Simulation summary

Q: What does GGA-PBEsol give for α-magnesium dihydride (space group P42/mnm)?
A: The enthalpy of formation is -0.21 eV/atom.
Experiment gives it a formation enthalpy of -76.1 kJ/mol (298 K).

Q: What does PBE+D3 give for antifluorite sodium monoxide?
A: The enthalpy of formation is -1.32 eV/atom.
In experiments on Na2O (Fm-3m), the formation enthalpy is -414.22 kJ/mol (298.15 K).